Simulation summary

amorphous SiO2 with 4.1×10¹⁴ OH/cm², reaction [C2H2N3]* + HfCp(NMe2)3 → NMe2* + [C2H2N3]Hf(C5H5)(NMe2)2 (HfCp(NMe2)3 = (cyclopentadienyl)tris(dimethylamido)hafnium) at a full inhibitor layer of 1,2,4-triazole (bound by triazole + OH* → C2H2N3* + H2O; 3.4 per nm²), less one molecule per cell,, 1.45 nm² cell
functional: rev-vdW-DF2//r2SCAN+rVV10
remark: not checked against measurements; a higher saddle may lie on the way; an unconfirmed saddle; one patch of a glass that a learned potential made; the slab has a lower form
transition-state energy referenced to the reactants at infinite separation: -0.20 eV
activation energy E_a referenced to the adsorbed state: 0.65 eV